a mean-field microkinetic model on rev-vdW-DF2 (worse than guessing on published processes) gives thermal (non-plasma) ALD of Cu onto Cu(111) with sequential Cu(hfac)2 and O₃ exposures, Cu(hfac)2 first (doses: 10 Pa for 2 s then 100 Pa for 10 s, with 5 s purges, hfac: hexafluoroacetylacetonate) (remark: this model missed its lab check; the growth of metal is probably false, as such processes give oxides; the precursor already loosens a ligand as it lands; the model has no sink for the precursor's carbon, so any that stays limits growth; saturation is unsure, as dense layers rebuild the surface; no growth of Cu, with solid C favoured; that may be false, as this functional puts deposition too far uphill) a net Cu growth per cycle at 100 °C of 0.00 atoms/nm², a net Cu growth per cycle at 200 °C of 0.00 atoms/nm², a net Cu growth per cycle at 300 °C of 0.00 atoms/nm² and a net Cu growth per cycle at 400 °C of 0.00 atoms/nm².